compound  space group  system  method  remark  result
rock-salt MgO  -  technetium replacing magnesium (Tc_Mg), lowest-energy configuration for each charge state  r2SCAN  the supercell may bias an open shell's anisotropy; not checked against measurements  triply degenerate eigenvalue of the elastic dipole tensor (q = +2, E_F = E_v, > 0 for dilatation of the crystal) 5.9 eV
3C-CSi  F-43m  helium interstitial (He_i), at the global minimum of its migration energy profile  HSE06  not checked against measurements  isotropic elastic dipole in charge state 0 (positive for lattice expansion) 5.4 eV
cubic BN  -  iron replacing boron (Fe_B), lowest-energy configuration for each charge state  DD-r2SCAN  not checked against measurements  isotropic elastic dipole in charge state 0 (positive for lattice expansion) 26.3 eV
diamond cubic Si  -  substitutional sulfur dopant (S_Si), lowest-energy configuration for each charge state  DD-r2SCAN  -  isotropic elastic dipole in charge state 0 (positive for lattice expansion) -0.7 eV
C  Fd-3m  substitutional selenium dopant (Se_C), lowest-energy configuration for each charge state  DD-r2SCAN  -  triply degenerate eigenvalue of the elastic dipole tensor (q = +2, E_F = E_v, > 0 for dilatation of the crystal) 33.3 eV
B2 NiAl  Pm-3m  Ru on Ni's site  r2SCAN  not checked against measurements  triply degenerate eigenvalue of the elastic dipole tensor (> 0 for dilatation of the crystal) 4.1 eV
fcc Rh  -  substitutional germanium dopant (Ge_Rh)  r2SCAN  the same calculation in PBEsol missed its lab check  triply degenerate eigenvalue of the elastic dipole tensor (> 0 for dilatation of the crystal) 0.6 eV
zinc-blende AsGa  F-43m  tin replacing arsenic (Sn_As), lowest-energy configuration for each charge state  HSE06  -  triply degenerate eigenvalue of the elastic dipole tensor (q = -1, E_F = E_v, > 0 for dilatation of the crystal) 5.8 eV